Calculated properties

compound, case, method, remark, result
silicon (Si), "Pt_Si-Li_i complex, net charge -1, S = 1 spin state, roughly Cs-symmetric", hybrid DFT (HSE06), the ground state is unsure; sensitive to the k-mesh, total spin population on the Li atoms 0.04 electrons; total spin population on the Pt atoms 0.50 electrons; total spin population on the Si atoms 1.46 electrons
magnesium oxide (MgO), "Li_Mg-V_Mg complex, spin-1/2 center with charge 0 and roughly C_2v symmetry", DD-PBE0 on HSE06 geometries, -, total spin population on the Li atoms 0.01 electrons; total spin population on the Mg atoms -0.01 electrons; total spin population on the O atoms 1.00 electrons